Calculated properties

* monoclinic ZrO2 in P21/c, La_{Zr}-N_{O}, charge -1, spin 1/2, on the O site with 4 Zr at a mean 2.21 Å, about C1 symmetry: PBEsol on HSE06 geometries (remark: this charge is never the stable one) total spin population on the La atoms 0.05 electrons, total spin population on the N atoms 0.71 electrons, total spin population on the O atoms 0.24 electrons, total spin population on the Zr atoms 0.00 electrons